Simulation summary

Calculations on Hg2Zn5O7 [I-4m2] with HSE06 yield a theoretical smallest direct gap of 0.619 eV and a hole effective mass (harmonic mean over directions) of 0.573 m0.